Computed values

Crystal & Symmetry & System & Method & Result \\
\hline
GeSi3 & P3m1 & (11-20) surface, 3.9 Å film, hydrogen-capped & HSE06@PBE & calculated smallest direct gap 4.017 eV \\
BaCu2Ga & R-3m, rhombohedral & (11-20) surface plane, 6.5 Å slab & PBE & work function 2.99 eV \\
W2C & Pbcn, orthorhombic & (001) surface plane, 7.8 Å slab & PBEsol & surface energy 3.77 J/m2 \\
Bh CoPt & P-6m2 & (11-20) surface, 9.4 Å film & PBEsol & density of states within about 0.2 eV of the Fermi level 1.294 states/eV per atom; spin polarisation near the Fermi level -71.03 %; largest spin moment on one atom 1.989 μB \\